Calculated properties

With r2SCAN+rVV10, we obtain for Al3BP4 (#160) a formation energy per atom of -0.46 eV/atom.
With r²SCAN, we obtain for Sc2AsTe (#194) (-3% biaxial strain in the (0001) plane) an a-axis lattice constant of 3.857 Å, a unit-cell parameter c of 13.66 Å, a mass density of 5.519 g cm⁻³, an average nearest-neighbor distance of 2.741 Å, a minimum first-shell coordination distance d_min of Te of 2.955 Å and a maximum first-shell bond length around tellurium of 2.955 Å.
With HSE, we obtain for Sc3Sb2Se (#71) (-3.6% uniaxial strain along [100]) a softest optical mode frequency at q = 0 (negative if unstable) of 64.35 cm⁻¹.
With r²SCAN, we obtain for TiV4W (#216) a N(E) within ~0.2 eV of EF of 1.602 states/eV per atom, a Drude plasma energy ħω_p averaged over directions of 2.981 eV and an orientationally averaged ρλ figure of merit of 10.49 10⁻¹⁶ Ω m².
Calculations on Nb6MoPt (#200) with GGA-PBEsol (remark: without LO-TO splitting) yield a highest Γ-point phonon frequency of 283 cm⁻¹.
With TASK, we obtain for ScRuCo2C (#123) (+1% biaxial strain in the (001) plane) a magnetization M of 0.33 Bohr magnetons per atom.
Measurements on Ta2O5 (phase not stated) find a band gap of 3.9 eV. With r²SCAN, we obtain for B-tantala a calculated band-gap energy of 3.67 eV.
With PBE0, we obtain for SnSeS4 (#10) (at 2 GPa) a calculated band-gap energy of 2.20 eV.
With PET-OMAD-S (machine-learned potential), we obtain for NaBaHgSb (F-43m) a longitudinal sound velocity vl (polycrystalline) of 2.592 km/s, an aggregate shear-wave velocity VS of 1.336 km/s and a θD from elastic constants of 141.6 K.
Calculations on In2Ga2SSe3 (#160) with r2SCAN+D3(BJ) yield an electron effective mass of 0.16 m_e.
Calculations on B2 AuMg (#221) with r2SCAN+rVV10 yield a N(E) within ~0.2 eV of EF of 0.268 states/eV per atom and an average vF of 14.05 10⁵ m/s.
With r²SCAN, we obtain for Mo3Bi (#223) a bulk modulus of 211 GPa.
With SevenNet-l3i5 (machine-learned potential), we obtain for LaPdAg2 (#160) a formation energy per atom of -0.43 eV/atom.
Calculations on Ba2AgN (#160) with GGA-PBEsol yield a reciprocal of the direction-averaged inverse hole effective mass of 0.716 m_e, a Voigt–Reuss–Hill shear modulus of 13.86 GPa, a VRH-averaged elastic modulus E of 36.63 GPa, a second-order elastic constant C11 of 46.85 GPa and a second-order elastic constant C12 of 29.37 GPa.
Calculations on CdHg2Be2Te5 (#160) with PET-OMAD-S (machine-learned potential) yield a second-order elastic constant C44 of 14.50 GPa, a Poisson's ratio (Voigt–Reuss–Hill average) of 0.337, a longitudinal sound velocity vl (polycrystalline) of 3.183 km/s, an aggregate shear-wave velocity VS of 1.577 km/s and a θD from elastic constants of 170.9 K.
Calculations on Hf8Rh2AgAu (#139) (-2% biaxial strain in the (110) plane) with r²SCAN yield a calculated band-gap energy of 0.00 eV.
As measured, CrN (cubic, Fm-3m) has a density of 6.14 g/cm³ (theoretical density). With GGA-PBEsol, we obtain for chromium mononitride (#139) an a-axis lattice constant of 2.883 Å, a unit-cell parameter c of 4.057 Å, a mass density of 6.500 g cm⁻³ and an average nearest-neighbor distance of 2.029 Å.
With BEEF-vdW, we obtain for KTlS3 (#36) a formation energy per atom of -0.61 eV/atom.
With GGA-PBEsol, we obtain for Mg4Au4Al3Ga (P-43m) a N(E) within ~0.4 eV of EF of 0.382 states/eV per atom.
Calculations on chalcopyrite CuBSe2 (I-42d) (-1.5% biaxial strain in the (100) plane) with PET-OMat-S (machine-learned potential) (remark: without LO-TO splitting) yield a highest Γ-point phonon frequency of 578 cm⁻¹.
With GGA-PBEsol, we obtain for Rb2NaRhI4Br2 (#12) a formation energy per atom of -1.19 eV/atom.
Calculations on tripotassium vanadate (#121) with DFT-LDA yield a calculated direct band gap of 3.563 eV.
With GGA-PBEsol, we obtain for ZrTi4VN6 (#156) a V/N of 9.6 Å^3/atom.
Calculations on LaNiCu2 (#166) (on the lattice of SrNiCu2) with WC yield a N(E) within ~0.2 eV of EF of 0.900 states/eV per atom and an average vF of 2.672 10⁵ m/s.